Benchmark for Sr3Ga3N5 (P-1)

### Density
| source | value | notes |
|---|---|---|
| r2SCAN+rVV10 | 5.4 g/cm³ | calculated |
| r2SCAN | 5.34 g/cm³ | calculated |
| HSE06 | 5.35 g/cm³ | calculated |
| expt. | 5.322 g/cm³ | triclinic, X-ray density |